Simulation summary

* trigonal Zr7O10(NO)F9 [P3c1, no. 158]: DFT-HSE06 volume 14 Å³/atom